Simulation summary

With PET-MAD-S 1.6 (machine-learned potential), we obtain for orthorhombic CdZnLi4Ge2S8 (Amm2, no. 38) a Li2CdGeS4–Li2ZnGeS4 mixing energy (I-42m endmembers as reference) of 5.135 meV/atom.